According to PBEsol, W4Ru2CoCu in Amm2 (+1% uniaxial strain along [001]) has a density of states within about 0.2 eV of the Fermi level of 0.726 states/eV per atom and a uniaxial stress, positive in tension of 2.801 GPa.